Computed values

crystal & space group & system & method & remark & result \\
\hline
KYGeS4 & P21 & at 300 K & r2SCAN+rVV10 & - & 50% quantile of the κ$_L$-weighted phonon frequency distribution 37 cm⁻¹; 90% quantile of the κ$_L$-weighted phonon frequency distribution 131 cm⁻¹ \\
Ba$_2$BiTaO$_6$ & No. 12 & n-type conduction & HSE06 with spin–orbit coupling & - & thermoelectric power (TEP) at 900 K with doping of 1e+18 per cubic centimetre -657 μV K⁻¹; thermoelectric power (TEP) at 900 K with doping of 1e+19 per cubic centimetre -460 μV K⁻¹; thermoelectric power (TEP) at 900 K with doping of 1e+20 per cubic centimetre -276 μV K⁻¹; thermoelectric power (TEP) at 900 K with doping of 1e+21 per cubic centimetre -126 μV K⁻¹ \\
Sr(AsF6)(BF4) & Pnma & - & r2SCAN meta-GGA & has imaginary modes & frequency of the most unstable phonon mode -39 cm⁻¹; ω$_{max}$ 1146 cm⁻¹; frequency of the uppermost LO branch as q → 0 1146 cm⁻¹ \\
cubic CdO$_2$ & No. 205 & - & r2SCAN meta-GGA & - & ε$_{inf}$ 3.90; lattice contribution to the static dielectric constant 5.31; refractive index n 1.97; birefringence δ 0.000; sub-gap reflectivity R 0.107; electronic part of the polarisability (α$_{el}$) 4.40 Å³ per formula unit \\